According to GLLB-SC, trigonal ordered Hg0.375Cd0.625S0.875Se0.125 (P3m1) (fixed Hg3Zn5S7Se cell) has a calculated band gap of 1.27 eV.
At the DFT-LDA level, monoclinic K2SrCd2Te4 (C2/m) (remark: doubtful) shows a reciprocal of the direction-averaged inverse hole effective mass of 0.642 m_e.